Computed values

an isolated neutral Ca–Os atom pair (lowest electronic state found, relative to the separate atoms) was studied in scalar-relativistic Hartree-Fock (remark: not checked against measurements; lacks spin-orbit coupling, which matters here), where its interaction energy (1.6 Å apart) equals 11.38 eV, its interaction energy (1.8 Å apart) equals 5.914 eV, its interaction energy (2 Å apart) equals 3.417 eV and its interaction energy (2.2 Å apart) equals 1.701 eV.

Within scalar-relativistic CCSD(T), an isolated neutral Sc–Mo atom pair (lowest electronic state found, relative to the separate atoms) (remark: not checked against measurements) is found to have an interaction energy (1.5 Å apart) of 7.877 eV and an interaction energy (1.6 Å apart) of 3.879 eV.

an isolated neutral Ar–Cd atom pair (lowest electronic state found, relative to the separate atoms) was studied in scalar-relativistic MP2 (remark: not checked against measurements), where its interaction energy (2.4 Å apart) equals 1.108 eV, its interaction energy (2.6 Å apart) equals 0.601 eV, its interaction energy (2.8 Å apart) equals 0.315 eV, its interaction energy (3 Å apart) equals 0.152 eV, its interaction energy (3.25 Å apart) equals 0.047 eV and its interaction energy (3.5 Å apart) equals 0.000 eV.

an isolated neutral He–Ge atom pair (lowest electronic state found, relative to the separate atoms) was studied in scalar-relativistic MP2 (remark: not checked against measurements), where its interaction energy (2.2 Å apart) equals 0.121 eV and its interaction energy (2.4 Å apart) equals 0.045 eV.

an isolated pair of neutral Br and Sn atoms (lowest electronic state found, relative to the separate atoms) was studied in scalar-relativistic PBE0 (remark: not checked against measurements), where its interaction energy (0.7 Å apart) equals 870.1 eV, its interaction energy (0.8 Å apart) equals 531.3 eV, its interaction energy (0.9 Å apart) equals 325.3 eV, its interaction energy (1 Å apart) equals 203.9 eV, its interaction energy (1.1 Å apart) equals 131.5 eV and its interaction energy (1.2 Å apart) equals 86.61 eV.

an isolated neutral Ar–Xe atom pair (lowest electronic state found, relative to the separate atoms) was studied in scalar-relativistic CCSD(T) (remark: the same calculation in r2SCAN missed its lab check on noble gases' repulsion below 80 eV), where its interaction energy (1.5 Å apart) equals 36.42 eV, its interaction energy (1.6 Å apart) equals 27.53 eV, its interaction energy (1.8 Å apart) equals 15.97 eV, its interaction energy (2 Å apart) equals 9.107 eV, its interaction energy (2.2 Å apart) equals 5.070 eV and its interaction energy (2.4 Å apart) equals 2.750 eV.

an isolated neutral H–Y atom pair (lowest electronic state found, relative to the separate atoms) was studied in scalar-relativistic MP2 (remark: not checked against measurements), where its interaction energy (1.2 Å apart) equals 2.450 eV, its interaction energy (1.3 Å apart) equals 0.559 eV, its interaction energy (1.4 Å apart) equals -0.761 eV and its interaction energy (1.5 Å apart) equals -1.663 eV.

Within scalar-relativistic Hartree-Fock, an isolated neutral O–Rb atom pair (lowest electronic state found, relative to the separate atoms) (remark: not checked against measurements) is found to have an interaction energy (0.15 Å apart) of 9850.3 eV, an interaction energy (0.2 Å apart) of 5733.2 eV, an interaction energy (0.25 Å apart) of 3699.6 eV, an interaction energy (0.3 Å apart) of 2449.3 eV, an interaction energy (0.35 Å apart) of 1671.3 eV and an interaction energy (0.4 Å apart) of 1176.5 eV.

Within scalar-relativistic ωB97M-V, an isolated pair of neutral Cs and Tl atoms (lowest electronic state found, relative to the separate atoms) (remark: not checked against measurements) is found to have an interaction energy (0.4 Å apart) of 9327.0 eV, an interaction energy (0.45 Å apart) of 6555.1 eV, an interaction energy (0.5 Å apart) of 4768.0 eV, an interaction energy (0.6 Å apart) of 2672.3 eV, an interaction energy (0.7 Å apart) of 1557.7 eV and an interaction energy (0.8 Å apart) of 956.8 eV.

Within scalar-relativistic PBE0, an isolated pair of neutral Sn and Lu atoms (lowest electronic state found, relative to the separate atoms) (remark: not checked against measurements) is found to have an interaction energy (0.9 Å apart) of 421.2 eV, an interaction energy (1 Å apart) of 266.4 eV, an interaction energy (1.1 Å apart) of 173.8 eV, an interaction energy (1.2 Å apart) of 115.2 eV, an interaction energy (1.3 Å apart) of 76.81 eV and an interaction energy (1.4 Å apart) of 51.16 eV.

an isolated neutral V–Rb atom pair (lowest electronic state found, relative to the separate atoms) was studied in scalar-relativistic LDA (remark: not checked against measurements), where its interaction energy (1.2 Å apart) equals 52.17 eV, its interaction energy (1.3 Å apart) equals 34.22 eV, its interaction energy (1.4 Å apart) equals 22.39 eV, its interaction energy (1.5 Å apart) equals 14.50 eV, its interaction energy (1.6 Å apart) equals 9.229 eV and its interaction energy (1.8 Å apart) equals 3.482 eV.

Within scalar-relativistic LDA, an isolated pair of neutral Cu and Lu atoms (lowest electronic state found, relative to the separate atoms) (remark: not checked against measurements) is found to have an interaction energy (1.4 Å apart) of 18.25 eV, an interaction energy (1.5 Å apart) of 10.62 eV, an interaction energy (1.6 Å apart) of 5.849 eV, an interaction energy (1.8 Å apart) of 0.652 eV, an interaction energy (2 Å apart) of -1.726 eV and an interaction energy (2.2 Å apart) of -2.760 eV.